{"formula": "clean Si(100)-p(2×2) with buckled dimers", "case": "recoil ejection of Si from the surface, kick 50° from the outward normal at a random open azimuth to the Si atom, which has 3 Si-Si bonds to the surface and is outermost, 1.18 nm² cell at 0 K", "xc": "r²SCAN", "mean length of its Si-Si bonds to the surface (before the kick) [Å]": 2.37}